Calculated properties

According to r2SCAN, a (111) slab of ThTl3 (Pm-3m) (11.0 Å film) has a γ_surf of 0.67 J/m2. At the PBE level, neutral H_{i} in ordered Sn0.25Si0.25Ge0.5 (Pmm2) (32-atom cell, from the pure elements) (remark: doubtful) shows an energy of formation of 1.02 eV. According to PET-MAD-S 1.6 (machine-learned potential), gamma-molybdenum monocarbide has a volume of 10.4 Å^3/atom. According to PBEsol, CoAuIn2Al2 (R-3m) has a DOS near EF (about ±0.2 eV) of 0.520 states/eV per atom. According to PBEsol+D3(BJ), a (11-20) slab of ordered AlAs0.5Sb0.5 (R3m) (8.5 Å film) has a VBM depth below vacuum of 5.10 eV. According to r2SCAN, a (010) slab of V2HfTa2C5 (Immm) (6.6 Å film) (remark: doubtful: it includes the strain energy of another functional's geometry) has a γ_surf of 1.39 J/m2. According to LDA, SnGe2Si2 (Cm) has a computed E_gap of 0.00 eV. At the r²SCAN+rVV10 level, Pb substituting for Cu in CuGaSiO4 (Cc) (1 in 6) shows a substitutional energy of 0.39 eV.